Calculated properties

polar orthorhombic (Pca21) Hf0.5Zr0.5O2 with Sc on 12.5% of the cation sites and compensating vacancies on 3.12% of the O sites, (001) thin film, in-plane biaxial strain -2%, one Hf14Zr14Sc4O62 quasirandom supercell, homogeneous ferroelectric switching with the path passing through the tetragonal polymorph
functional: PBEsol
remark: the same calculation in r2SCAN+rVV10 missed its lab check; the polar phase is strongly distorted; real films switch at far lower fields
intrinsic coercive field from the path's steepest slope (forward): 6.7 MV/cm
intrinsic coercive field from the path's steepest slope (backward): 4.9 MV/cm

polar orthorhombic (Pca21) ZrO2 with La on 6.25% of the cation sites, Sc on 6.25% of the cation sites and compensating vacancies on 3.12% of the O sites, stress-free, one quasi-random Zr28La2Sc2O62 cell, uniform polarization reversal with oxygen crossing the cation planes, through Pbcm
functional: LDA
remark: the same calculation in r2SCAN+rVV10 missed its lab check; a more distorted form of the stress-free polar phase is lower; real films switch at far lower fields
intrinsic coercive field from the path's steepest slope (forward): 15.7 MV/cm
intrinsic coercive field from the path's steepest slope (backward): 20.5 MV/cm